First-principles data

a-InGaZnO₄ obtained at a quenching rate of 270 K ps⁻¹, O atom (bonded to 1 In and 3 Zn; 3.99 Å from the defect) at an O vacancy holding two H (charge +2; as one H on metal and a hydroxyl; the missing O was bonded to 3 Zn; nearest metals Zn at 1.8 Å, Zn at 2.2 Å, Zn at 2.5 Å, Zn at 3.2 Å and In at 3.7 Å) by DFT (r2SCAN) (remark: such values missed their lab check; a learned potential made the glass) -> quadrupole coupling C_Q of ¹⁷O -0.97 MHz, field-gradient asymmetry η 0.80
α-quartz SiO2(0001) with 9.7 geminal silanols per nm², then modified (added HCl: 0.7 per nm²), recoil ejection of HCl from the surface, kick along the outward normal to the group HCl as a whole, which has no covalent bonds to the surface and whose Cl is outermost, 1.44 nm² cell at 0 K by r2SCAN+rVV10 on r2SCAN geometries (remark: not checked against measurements) -> frozen-atom removal energy (to take neutral HCl far away with every atom frozen) 0.65 eV